DFT results

Q: What does HSE06 on HSE06+D3(BJ) geometries give for an S atom (bonded to 3 Hf at 2.48 to 3.02 Å; 0.6 Å from the defect's centre; 0.5 Å into the amorphous HfO2 from the interface) at an O vacancy (charge 0; 1.1 Å into the amorphous HfO2 from the interface) in a stack of HfO2 (amorphous) on MoS2 (monolayer) (remark: one small model of the interface; includes a wider rearrangement of the stack; atoms move off their sites)?
A: The IAO partial charge on S in the ground state is -0.66 e.